Simulation summary

A C atom (in a molecule with no bond to the surface; bonded to 2 H and 2 C; one of 2 alike) of intact adsorbed 3-hexyne on α-cristobalite SiO2(101) with 4.9 single silanols per nm² (coverage 0.61 per nm²) was studied in r2SCAN ΔSCF on r2SCAN+rVV10 geometries (remark: its lab check passed, but had no case like this), where its core-level C 1s binding energy (from the vacuum level of the adsorbate-free surface, calibrated to one measured line) equals 290.97 eV.
Within r2SCAN ΔSCF on r2SCAN+rVV10 geometries, a C atom (bonded to H, 2 C and Co; one of 5 alike) of intact adsorbed CoCp2 on adsorbate-free Mo (110) facet (adsorption density 0.89 nm⁻²) (remark: its lab check passed, but had no case like this; partly dissociated, with a bond stretched by over 18%) is found to have a core-level C 1s binding energy (from the Fermi level, calibrated to one measured line) of 284.33 eV.
A C atom (bonded to 2 H and 2 C; one of 4 alike) of intact adsorbed HexSH on amorphous HfO₂ bearing 6.7 OH groups per square nanometer (adsorption density 0.84 nm⁻²) was studied in PBEsol ΔSCF on r2SCAN+rVV10 geometries (remark: its lab check passed, but had no case like this; one small patch, and a learned potential made the glass), where its core-level C 1s binding energy (from the vacuum level of the adsorbate-free surface, calibrated to one measured line) equals 289.21 eV.
A C atom (bonded to H, O and C, and to Ru of the surface) of intact adsorbed benzaldehyde on Ru(0001) with one hcp-bound O atom per four top-layer Ru atoms (2×2 periodicity) (adsorption density 0.99 nm⁻²) was studied in r2SCAN ΔSCF on r2SCAN+rVV10 geometries (remark: its lab check passed, but had no case like this; a bond of the surface opens), where its core-level C 1s binding energy (from the Fermi level, calibrated to one measured line) equals 285.17 eV.